formula	symmetry	theory	remark	energy of mixing from CdTe and HgTe in the Fm-3m structure [meV/atom]
ordered Cd0.5Hg0.5Te	P4/mmm, #123	r2SCAN	doubtful: it includes the strain energy of another functional's geometry	1.773